Simulation summary

Si2Cl6 adsorbed on Ge(100)-(2×1), with one Cl on each dimer atom, coverage 0.78 per nm², intact
functional: HSE06-D3//r²SCAN+rVV10
remark: not checked against measurements
adsorption energy E_ads (negative = exothermic): -0.50 eV

gas-phase dissociation n-C3F7OCF=CF2 → CF2CFOCF2CF2 + CF3, parent molecule: perfluoro(propyl vinyl ether)
functional: ωB97M-V//ωB97X-D3(BJ)
remark: not checked against measurements
bond cleavage energy at 0 K: 4.00 eV

vanadium disilicide (space group #180), Ni dopant on a vanadium site (Ni_{V})
functional: r2SCAN
remark: not checked against measurements
relative formation energy of Ni (most stable site = 0) under extreme V-rich conditions, at which a native defect forms at no energy cost: 1.92 eV
relative formation energy of Ni (most stable site = 0) under extreme Si-rich conditions, at which a native defect forms at no energy cost: 0.00 eV
formation energy relative to the most stable Ni site, at the midpoint of the chemical potential range: 0.00 eV

gallium mononitride, W dopant on a Ga site (W_{Ga}), in its lowest form at each charge
functional: r2SCAN
remark: not checked against measurements
lowest diagonal component of the elastic dipole tensor in its principal axes, for charge state +3 and a Fermi level at the valence band edge (positive if it swells the crystal): 3.4 eV
elastic dipole P_mid (intermediate eigenvalue, positive for outward expansion of the crystal), charge +3, EF = VBM: 15.0 eV
maximum principal elastic dipole, charge +3, EF − E_VBM = 0 (positive for expansion): 15.0 eV

amorphous In-Ga-Zn oxide (In:Ga:Zn = 1:4:1), O atom (bonded to 3 Ga and 1 Zn; 2.92 Å from the defect) at an O vacancy (charge 0; the missing O was bonded to 1 In and 2 Ga; nearest metals Ga at 1.3 Å, Ga at 1.7 Å, In at 2.5 Å, Ga at 3.1 Å and Ga at 3.4 Å)
functional: r2SCAN
remark: such values missed their lab check; a learned potential made the glass
¹⁷O C_Q: 2.59 MHz
η (EFG): 0.80

C2F5⁺ + CN⁻ channel in the electron-impact ion-pair dissociation of gas-phase C2F5CN, parent molecule: pentafluoropropionitrile
functional: PBE0-D3(BJ)//ωB97X-D3(BJ)
remark: not checked against measurements
thermochemical onset at 0 K: 10.15 eV

Si in place of Hf at the 180° domain wall on (010) in polar orthorhombic (Pca21) HfO2, with the tetragonal pattern kept and the polar layers in register, charge 0, defect at (0, 0, 0) of the non-polar parent's cell, one defect per 53 Å² of wall, wall moving with oxygen staying in its cation tetrahedron
functional: HSE06 on r²SCAN+rVV10 geometries
remark: not checked against measurements
total barrier to moving the same area of domain wall with no defect present: 0.254 eV

free-standing ZrO2 slab (parent phase: cubic Fm-3m, orientation: (100), cation layers: 6), bare, held to its symmetry
functional: r²SCAN on r²SCAN+rVV10 geometries
remark: not checked against measurements
parent-crystal ΔE vs. bulk monoclinic (P21/c): 167.6 meV per cation

a-Al2O3 slab with 7.2 surface OH per nm², H2 adsorbed on a full inhibitor layer of methanesulfonic acid (bound by MeSO3H + OH* → CH3SO3* + H2O; 3.6 per nm²), 1.11 nm² cell, gas at 10 Pa
functional: transition-state theory on HSE06-D3(BJ)//r²SCAN+rVV10
remark: r2SCAN+rVV10 missed its lab check on layers' densities and losses; one patch of a glass that a learned potential made; the reference surface relaxed to a lower form; the slab has a lower form
base-10 logarithm of the equilibrium fractional coverage of the intact adsorbate at 250 °C, without reactions: -7.6

*OCHNCHO + *O → *OCHNCO + *OH on Cu(111)
functional: r²SCAN+rVV10//rev-vdW-DF2
remark: not checked against measurements
reaction energy for separately adsorbed reactants and products: 0.36 eV

gaseous Se(NEtMe)(OH), name: (ethylmethylamido)(hydroxo)selenium
functional: CCSD(T)//ωB97X-D3(BJ)
remark: not checked against measurements
vertical ionization energy: 8.59 eV
EA (adiabatic): 0.25 eV
VDE (anion): 1.77 eV

copper dialuminide (space group #140), interstitial P (P_{i}) diffusion, at the highest saddle for diffusion in three dimensions, P next to 3 Cu and 3 Al, host Al displaced off the lattice sites
functional: r2SCAN
remark: rough, from a coarse k-mesh
trace of the relaxation volume tensor: 24.9 Å^3

wurtzite cadmium(II) selenide (space group #186), Si dopant on a Cd site (Si_{Cd})
functional: r²SCAN+rVV10
Bader charge of the Si atom in charge state +2: 2.14 e

elemental rhodium (space group #225), O–vacancy complex, O next to 3 Rh
functional: RPBE on rescaled r²SCAN geometries
remark: not checked against measurements
Eb of interstitial O to the vacancy (no ZPE, Eb > 0 for attraction): 1.51 eV
Eb(O–vacancy) for interstitial O (positive = bound, incl. r²SCAN ZPE): 1.55 eV

amorphous In-Ga-Zn-O (In:Ga:Zn = 1:3:6), O atom (bonded to 2 Ga and 1 Zn; 2.79 Å from the defect) at an O vacancy holding two H (charge 0; as two H on metals; the missing O was bonded to 1 Ga and 3 Zn; nearest metals Zn at 2.0 Å, Zn at 2.1 Å, Ga at 2.6 Å, Zn at 2.8 Å and Zn at 3.3 Å)
functional: r2SCAN
remark: such values missed their lab check; a learned potential made the glass
¹⁷O C_Q: 5.29 MHz
η (EFG): 0.48

Mn on the Ru site at the Σ3 (111)[1-10] symmetric tilt grain boundary of CsCl-type RuAl, 3.24 solute atoms per nm²
functional: PBEsol + Landauer transport
remark: the same calculation in r2SCAN missed its lab check on pure metals' clean boundaries; the functionals differ widely on the added resistance; what a magnetic solute adds depends strongly on the functional; may not be converged
spin-up channel area-specific resistance: 2.38 fΩ m²
spin-down specific resistance: 4.01 fΩ m²

rearranged amorphous SiO2 with free OH groups after adsorption of 0.7 HCl/nm², 1.45 nm² cell
functional: r²SCAN+rVV10
remark: a rebuilt layer, which a real surface needn't reach; one patch of a glass that a learned potential made
Q_Bader (mean) of added Cl bound to 1 Si: -0.78 e
d(Cl-Si), mean for added Cl bonded to 1 Si: 2.026 Å

a free-standing (100) film of 6 cation layers cut from antipolar orthorhombic (Pbca) HfO2, indexed on a 10.0 × 5.2 × 5.0 Å cell, at +1.5% biaxial strain, bare
functional: r²SCAN+rVV10
remark: not checked against measurements
energy of the corresponding bulk at the same strain with respect to unstrained monoclinic (P21/c) bulk: 44.8 meV per cation

graphite(0001) surface, one impact of a neutral 5 eV Ar atom, incident at 45° from the normal, on a line that passes 1.90 Å from C at the top and 0.92 Å from C at the top, slab at 0 K, depths below the host's highest atom, negative above it
functional: r²SCAN molecular dynamics
remark: the total energy wasn't well conserved; one trajectory, not a mean
net potential-energy increase ΔEp after 80.6 fs: 1.56 eV
net potential-energy increase ΔEp after 98.8 fs: 1.28 eV
net potential-energy increase ΔEp after 117 fs: 1.28 eV
net potential-energy increase ΔEp after 135.2 fs: 1.38 eV
net potential-energy increase ΔEp after 153.3 fs: 0.92 eV
net potential-energy increase ΔEp after 194.9 fs: 0.45 eV

interstitial F in amorphous InGaZnO4 of low density (5.53 g/cm³), at a site where it rests at charge -1 as a fluoride ion, with F bonded to Zn at 1.95 Å, Zn at 2.08 Å, Fermi level at the conduction band minimum, against ½F2
functional: HISS
remark: a learned potential made the glass; not checked against measurements; one site in one model
defect formation energy E^f[X^q] for q = -1: -3.62 eV

antiperovskite Y3SnC
functional: r2SCAN
a-axis length: 4.887 Å

nitrogen substituting for oxygen in amorphous indium zinc oxide with In:Zn = 1:1, at an O site originally bonded to Zn at 1.92 Å, Zn at 1.96 Å, Zn at 2.04 Å, In at 2.21 Å
functional: HISS
remark: a learned potential made the glass; not checked against measurements, and a related check on crystals missed; a single hole may be bound too weakly; one site in one model; includes a lasting rearrangement of the glass
(+1/0) donor level below the conduction band: 0.20 eV
(+1/0) donor level above the valence band: 2.65 eV

ordered Hf0.5Zr0.5O2 (space group #7), complex formed by a C dopant on an O site and a F dopant on an O site (C_{O}–F_{O}), an ordered alloy, in its lowest form at each charge
functional: HSE06
remark: its two charges lie on unlike sites or axes; not checked against measurements
ε(+1/-1) − E_VBM at ΔV/V = -1.5% (hydrostatic): 2.901 eV
ε(+1/-1) − E_VBM at ΔV/V = +1.5% (hydrostatic): 2.908 eV
thermodynamic transition level ε(+1/-1) relative to the valence band maximum under -2% biaxial strain in the (001) plane: 2.923 eV
thermodynamic transition level ε(+1/-1) relative to the valence band maximum under +2% biaxial strain in the (001) plane: 2.918 eV
(+1/-1) charge transition level above the VBM at -1% strain under uniaxial stress along [100]: 2.907 eV
(+1/-1) charge transition level above the VBM at +1% strain under uniaxial stress along [100]: 2.897 eV

reaction Ti(CH3CH(CH3)O)2(NH)* → Ti(CH3CH(CH3)O)2* + NH* on N/Ti-terminated TiN(100)
functional: harmonic transition-state theory on RPBE//rev-vdW-DF2
log10 of the forward rate constant in s⁻¹ at 200 °C: -14.6
log10 of the forward rate constant in s⁻¹ at 300 °C: -9.9
log10 of the forward rate constant in s⁻¹ at 400 °C: -6.7
lg(k_rev/s⁻¹) at 300 °C, site-normalised, unit coverages: 4.0